Crystal & System & Method & Remark & Magnitude of the dopant-induced change in the vacuum potential step across the slab [eV] \\
\hline
a free-standing (-111) film of 6 cation layers cut from monoclinic (P21/c) HfO2 & with 2 H2O taken up on each face, doped with 2 Y for Hf and 1 O vacancy per 44 Å² cell, dopants in the middle layers & r2SCAN+rVV10 & not checked against measurements; sensitive to the arrangement of H & 0.50 \\